DFT results

With DFT (r2SCAN), we obtain for Sn substituting for As in In4NP2As (Pm) (1 in 4) a lattice constant a of 7.092 Å, a lattice constant b of 4.008 Å, a lattice constant c of 7.171 Å, a mean distance from the doped site to its 4 nearest neighbours of 2.760 Å and a change in volume per atom of 1.331 %.

Calculations on a Ga3PdLa3Ge2(10-10) slab (P-62m) (18.8-Å-thick slab) with hybrid DFT (HSE06) (remark: doubtful: it includes the strain energy of another functional's geometry) yield a surface energy of 0.9 J/m².

With hybrid DFT (HSE06), we obtain for an AuPdZr4(110) slab (P4/mmm) (9.3-Å-thick slab) a calculated band gap of 0.0 eV.

Calculations on a SnNi2(11-20) slab (P6_3/mmc) (8.5-Å-thick slab) with DFT (LDA) yield a work function of 4.9 eV.

Calculations on In substituting for V (site 2 of 2) in WV2IrO8 (Imm2) (1 in 6) with DFT (r2SCAN) yield a substitution energy of 3.0 eV.

With r²SCAN+D3(BJ)-ATM, we obtain for the P(O) defect (next to 4 Sc) in ScO2 (C2/m) (site fraction 1/16) a net spin moment of the cell of 1 μB and a largest spin moment on one atom of 0.168 μB.

Calculations on a BiCaO2I(100) slab (I4mm) (8.0-Å-thick slab) with DFT (r2SCAN) yield a calculated band gap of 2.7 eV.

With DFT-PBEsol, we obtain for the Vac(Se)[0] defect (site 1 of 2) in La8GeSe4S3 (R-3m) (32-atom host supercell) a density of states within about 0.4 eV of the Fermi level of 0.564 states/eV per atom.

Calculations on the Si(Mn) defect in Cu2Sb-type AlMnGe (P4/nmm) (site fraction 1/8) with hybrid DFT (HSE06) yield a density of states within about 0.4 eV of the Fermi level of 0.287 states/eV per atom, a spin polarisation near the Fermi level of -12.42 %, a net spin moment of the cell of 20.45 μB and a largest spin moment on one atom of 3.464 μB.

Calculations on the Al(As)[0] defect (site 1 of 3) in Al2Ga4P3As3 (Pm) (24-atom host supercell) with hybrid DFT (HSE06) yield a calculated widest gap near the Fermi level of 0.348 eV and a calculated gap between filled and empty levels of 0.000 eV.

With rVV10, we obtain for the Se(Ge) defect in orthorhombic CuGeO3 (25% Se-doped) (remark: not the ground state) a net spin moment of the cell of 4 μB and a largest spin moment on one atom of 0.646 μB.

Calculations on TaPtSe3Te (Cm) with r²SCAN+rVV10 (remark: doubtful: it includes the strain energy of another functional's geometry) yield an energy of formation of -0.5 eV per atom.

With hybrid DFT (HSE06), we obtain for NiTiSi (P-62m) a density of states within about 0.4 eV of the Fermi level of 0.372 states/eV per atom.

Calculations on the Vac(Br)[0] defect in vacancy-ordered double perovskite Cs2TeBr6 (36-atom supercell, referenced to the pure elements) with r²SCAN+D4 yield a defect formation energy of 1.8 eV.

Calculations on the (010) surface of Y3Co2Sn3 (C2/m) (10.8 Å film) with HSE12s yield a calculated band gap of 0.0 eV.

Calculations on the (10-10) surface of Ag3Cu (R-3m) (8.1 Å film) with PET-OMat-S (machine-learned potential) yield a surface energy of 0.8 J/m².

With EAM (force field), we obtain for the (100) surface of Co2Pt5Ni3 (C2/m) (16.3 Å film) a surface energy of 2.7 J/m².

Calculations on Au4InSn2 (Pbam) with HSE03 yield a density of states within about 0.4 eV of the Fermi level of 0.312 states/eV per atom.

Calculations on RhCo3Y2 (R-3m) with SOGGA11 (remark: not the ground state) yield a net moment of 0.6 μB per atom.

Calculations on the Pt(Ir) defect in A15 IrCr3 (site fraction 1/8) with r²SCAN+SOC yield a substitution energy of 0.3 eV.

Calculations on the Pb(Al) defect in AlTi3 (I4/mmm) (site fraction 1/9) with DFT-PBEsol yield a density of states within about 0.4 eV of the Fermi level of 1.095 states/eV per atom.

With DFT-PBEsol, we obtain for the Cd(Na) defect in RhNaFr2F6 (Fm-3m) (site fraction 1/4) (remark: doubtful) a net spin moment of the cell of 0.407 μB and a largest spin moment on one atom of 0.073 μB.

With DFT-PBEsol, we obtain for the Cd(Nb) defect in NbS (P-3m1) (site fraction 1/18) a density of states within about 0.4 eV of the Fermi level of 0.571 states/eV per atom.

Calculations on the Vac(Sr)[0] defect (site 2 of 2) in AlAuSr2 (R3m) (52-atom supercell, referenced to the pure elements) with hybrid DFT (HSE06) (remark: doubtful: it includes the strain energy of another functional's geometry) yield a defect formation energy of 1.9 eV.

With DFT-PBEsol, we obtain for the As(Se) defect (next to 1 La, 3 Na and 2 Y) in YLaNa2Se4 (P2/m) (site fraction 1/16) a net spin moment of the cell of 1 μB and a largest spin moment on one atom of 0.444 μB.

Calculations on the Ag(Ru) defect in GaRuMg2 (P6_3/mmc) (site fraction 1/8) with AM05 yield a density of states within about 0.4 eV of the Fermi level of 0.550 states/eV per atom.

Calculations on AlB7Sb8 (Imm2) with TASK yield a mean electron mass of 0.22 electron masses.

Calculations on the Vac(In)[0] defect (site 2 of 2) in ordered In0.25Ga0.25Al0.5N (P3m1) (48-atom host supercell) with hybrid DFT (HSE06) yield a calculated widest gap near the Fermi level of 0.503 eV, a calculated gap between filled and empty levels of 0.412 eV, a net spin moment of the cell of 3 μB and a largest spin moment on one atom of 0.667 μB.

Calculations on an InRh2Hf2(100) slab (P4/mbm) (7.5-Å-thick slab) with N12 (remark: doubtful: it includes the strain energy of another functional's geometry) yield a surface energy of 1.9 J/m².

With DFT (r2SCAN), we obtain for a Ti2CSb(10-10) slab (P6_3/mmc) (8.3-Å-thick slab) a mean distance to the nearest neighbour of 2.277 Å, a distance between the film's outermost nuclei of 7.628 Å and a shortest distance between two atoms of 2.029 Å.

With hybrid DFT (HSE06), we obtain for the Bi(Si) defect in GaLiSi2O6 clinopyroxene (C2/c) (site fraction 1/8) a lattice constant a of 10.12 Å, a lattice constant b of 8.976 Å, a lattice constant c of 5.354 Å, a mean distance from the doped site to its 4 nearest neighbours of 2.087 Å and a change in volume per atom of 9.653 %.

Calculations on a neutral Ti vacancy (next to 2 Cu, 8 Ti and 2 Zn) in Ti6CuZn (P4/mmm) (32-atom cell, from the pure elements) with hybrid DFT (HSE06) (remark: doubtful: it includes the strain energy of another functional's geometry) yield a defect formation energy of 1.7 eV.